{"formula": "clean Mo(110)", "case": "surface Mo atom (bonded to 10 Mo, and to 2 C and Ru of the adsorbate; 0.1 Å above the adsorbate-free surface's top heavy atom; one of 2 alike) beside intact adsorbed Ru(EtCp)2, adsorbate coverage of 0.89 per nm²", "xc": "PBEsol ΔSCF on r2SCAN+rVV10 geometries", "remark": "its lab check passed, but had no case like this; partly dissociated, with a bond stretched by over 18%", "Mo 3d5/2 BE (vs. EF, one-point calibration to experiment) [eV]": 227.86, "ΔBE(Mo 3d5/2) vs. the substrate peak [eV]": -0.04}